yttrium orthoaluminate (R-3c, #167), ε_biax = +3% in the (0001) plane, all other strains zero
functional: HSE06@PBE
computed Eg (direct): 6.524 eV

aluminium niobate (P-4m2, #115)
functional: DFT-PBE
remark: without LO-TO splitting
highest-frequency Γ mode without LO–TO splitting: 725 cm⁻¹

Cs2 Mg5 Sn3 (I4/mmm, #139)
functional: PET-OMAD-S (machine-learned potential)
volume per atom: 30.7 Å^3/atom

iron (Fm-3m, #225)
functional: DFT-PBEsol
remark: doubtful
bulk modulus: 319 GPa
lab value: Fe (Im-3m): bulk modulus = 165 GPa

Br1 Cu3 I2 (Cc, #9)
functional: PET-MAD-S 1.6 (machine-learned potential)
volume per atom: 25.6 Å^3/atom

La2TiO5 (Pnma)
functional: DFT-r2SCAN
orientationally averaged effective hole mass (harmonic average): 2.182 m_e

ZrNiAl (P-62m)
functional: SevenNet-0 (machine-learned potential)
ΔEf: -0.66 eV/atom

Cr1 Na1 S4 Te1 (P2/m, #10), -4.5% uniaxial deformation along [010]
functional: SevenNet-0 (machine-learned potential)
strain energy Es: 6.539 meV atom⁻¹
tension-positive uniaxial stress: -1.952 GPa

Br1 Cu1 Te2, two-dimensional structure
functional: PET-MAD-S 1.6 (machine-learned potential)
lowest zone-center optical phonon frequency (negative if imaginary): 44.23 cm⁻¹

C3 Ge1 (P-4m2, #115)
functional: rev-vdW-DF2
elastic Debye temperature θD: 1053 K

IrNiCu (P3m1)
functional: DFT (LDA)
D(E) averaged from about 0.2 eV below to about 0.2 eV above EF: 1.254 states/eV per atom
average vF: 2.678 10⁵ m/s
spin polarisation near the Fermi level: -16.38 %
maximum local spin moment: 0.453 μ_B

Ge1 Ir1 Ni3 Si3 (Pm, #6)
functional: PW91
remark: doubtful: it includes the strain energy of another functional's geometry
ΔEf: -0.47 eV/atom

AgAlB4C4 (P2/m), -0.5% uniaxial strain along [001]
functional: DFT-PBE
unit-cell edge length a: 4.717 angstrom
lattice constant b: 2.767 angstrom
c-axis lattice parameter: 7.609 angstrom
crystallographic density Dx: 3.895 g/cc
average nearest-neighbor distance ⟨dNN⟩: 1.685 angstrom
shortest C nearest-neighbour distance: 1.544 angstrom

Co7 Ge6 V4 (Im-3m, #229)
functional: DFT-PBE
unit-cell edge length a: 7.573 angstrom

O6 Pb2 Sn1 Ti1 (I4/m, #87), +0.5% isotropic strain within the (110) plane
functional: DFT (LDA)
(110) out-of-plane strain: -0.394 %

hafnium mononitride (P63/mmc, #194)
functional: DFT-PBEsol
ΔEf: -2.13 eV/atom
lab value: HfN (B1, Fm-3m): formation enthalpy = -88.2 kcal/mol (298 K)

HfWO4 (Pc)
functional: PET-MAD-S 1.6 (machine-learned potential)
remark: without LO-TO splitting
highest-frequency Γ mode without LO–TO splitting: 688 cm⁻¹

Br4 Co1 Ni1, two-dimensional structure
functional: HSE03
electron affinity (EA): 4.32 eV

Pd5B (I4/mmm), +2.4% uniaxial strain along [110]
functional: PET-OMAD-S (machine-learned potential)
strain energy Es: 3.924 meV atom⁻¹
tension-positive uniaxial stress: 3.792 GPa

O6 Pb1 Sn1 Ti2 (P4/mmm, #123), at 6 GPa
functional: TPSS
remark: doubtful
me*: 0.65 m_e

luzonite-type In0.25Ga0.75As, -1.2% isotropic strain within the (001) plane
functional: DFT-PBEsol
remark: doubtful: the gap is so narrow that the bands may be crossed or inverted
computed bandgap energy: 0.12 eV
lab value: In0.25Ga0.75As (alloy, F-43m): band gap = 1.18 eV (film, strained on GaAs, optical measurement)

tantalum mononitride (P63mc, #186)
functional: DFT-PBE
remark: doubtful
average vF: 2.723 10⁵ m/s

ordered KTa0.5Nb0.5O3 (R3m, #160)
functional: DFT-r2SCAN
computed bandgap energy: 2.65 eV
lab value: KTa0.5Nb0.5O3 (alloy): band gap = 3.6 eV

WMoS2Se2 (P-6m2)
functional: GFN1-xTB (tight binding)
remark: doubtful: it relaxed to a cell whose proportions differ from the given one's by over 8%
bulk modulus: 54 GPa